Computed values

Within r²SCAN+rVV10, NbW3 intermetallic (space group P2/m) is found to have a theoretical bandgap of 0.0 eV.

Within PBE, Fe8Co5Ni3 intermetallic (space group P2/m) ((001) biaxial strain, ε = +0.8%) is found to have an a-axis length of 6.177 angstrom, a b lattice parameter of 3.094 angstrom, a lattice constant c of 9.773 angstrom, a density ρ of 8.232 g/cc, a mean NN distance of 2.462 angstrom and a shortest Co nearest-neighbour distance of 2.460 angstrom.

Within PET-OMat-S (machine-learned potential), cubic lead titanate (at a pressure of 8 GPa) is found to have a lowest optical-branch frequency at the BZ center (negative for an imaginary mode) of -138.0 cm^-1.

WHfCSi (space group R3m) was studied in r2SCAN, where its mean Fermi speed equals 3.815 10⁵ m/s.